DFT results

Calculations on In2Ge2O7 (space group C2/m, #12) (at 9 GPa) with GW (G0W0 from HSE06) yield a calculated smallest direct gap of 5.186 eV. In experiments on In2Ge2O7 (C2/m) at ambient pressure, the band gap is 4.43 eV.
With revPBE0, we obtain for SrAu2SnSe4 (space group I222, #23) a calculated smallest direct gap of 2.542 eV.
With r²SCAN+D3(BJ), we obtain for C5H10N2O5 (space group C2/c) (at 0.5 GPa) a calculated smallest direct gap of 5.357 eV.
With HSE12s, we obtain for CTe2 (space group P42/mnm, #136) a calculated smallest direct gap of 1.588 eV.
With r²SCANh, we obtain for CaCu3InS4 (space group Ama2, #40) a calculated smallest direct gap of 1.876 eV and a median energy of the optical transitions of 5.831 eV.
With HSE06+D3(BJ), we obtain for C32H34N2O2S2 (space group P-1, #2) (at 4.5 GPa) a calculated smallest direct gap of 1.629 eV.
With DFT-PBEsol, we obtain for chalcopyrite ZnSnP2 (space group I-42d) (-1% biaxial strain in the (001) plane) a calculated smallest direct gap of 0.813 eV. When unstrained ZnSnP2 (chalcopyrite, I-42d) is measured, the band gap is 1.45 eV.
Calculations on K2NiF4-type Rb2ZnF4 (space group I4/mmm) with GW (G0W0 from HSE06) yield a calculated smallest direct gap of 9.813 eV.